Calculated properties

When one W atom on free-standing monolayer 1T-TiS2 with two S vacancies, one in each face and as close as they can be is calculated with r2SCAN+rVV10 (remark: not checked against measurements; the empty opening is metastable; assumes that the spin changes freely; a lower state that displaces an atom of the sheet isn't counted), the barrier to pass through the sheet from its deepest site is 1.69 eV.

We ran RPBE on r2SCAN+rVV10 geometries on individual Nb atom on a free-standing 1H-WSe$_{2}$ membrane with a single-atom W vacancy (remark: not checked against measurements; leaving the opening costs more) and found that its barrier to pass through the sheet from its deepest site is 7.69 eV.